With r2SCAN+D4, we obtain for aluminium (R-3m) an electronic DOS in a window of about ±0.4 eV centered on the Fermi energy of 0.203 states/eV per atom.